Computed values

Ba-Ag compound BaAg2 (P6/mmm) | r²SCAN | formation energy -0.3 eV/atom
TaRuPd2 (I4/mmm), (111) surface | r²SCAN | surface energy 2.3 J/m2
Mg32SnC15 (Im-3m) | HSE06 | formation energy 0.3 eV/atom
Pd8Cu2In (C2/m), interstitial N | r²SCAN | binding energy of one added N atom -1.73 eV | volume that one added N atom takes up 9.7 Å³ | change of the cell's net moment with one N atom added 0.00 μB
Li2MnN2 (P-3m1) | r²SCAN | shear modulus 113 GPa | Young's modulus 258 GPa
stannite-type Cu2CdSnS4(0 0 1) surface | r2SCAN+rVV10 | surface energy 0.5 J/m2
chalcopyrite-type ZnSiP2(1 1 0) surface | r²SCAN | semilocal electron affinity 4.07 eV | semilocal ionisation energy 5.62 eV
TiCrAs (titanium chromium arsenide) (P-62m), (20-21) face, without spin polarization | PBEsol | surface energy 2.1 J/m2
ErY3Ti4Si2O18 (P2_1) | r²SCAN | bulk modulus 155 GPa
Zr4AlC3 (zirconium aluminum carbide) (P6_3/mmc), (0001) face | r²SCAN | adsorption energy of H by r2SCAN -1.47 eV
Sr-Rh-Pb compound SrRhPb (Pnma) | r²SCAN | volume 25 Å³/atom
LuSc2N3 (lutetium scandium nitride) (P-3m1) | r²SCAN | shear modulus 161 GPa | Young's modulus 382 GPa
Nd2CdSb4 (neodymium cadmium antimonide) (P-4m2), (1 1 2) face | r2SCAN+rVV10 | surface energy 0.8 J/m2
SnIrSe (tin iridium selenide) (P2_1/c) | r2SCANh | computed band gap 1.0 eV
Mg-Co-Al compound MgCoAl2 (Cmcm), (0 1 0) face | r²SCAN | adsorption energy of whole NH3 in r2SCAN -0.96 eV
CdSn2As2 (cadmium tin arsenide) (R-3m), (01-12) face | r2SCAN+rVV10 | work function 4.3 eV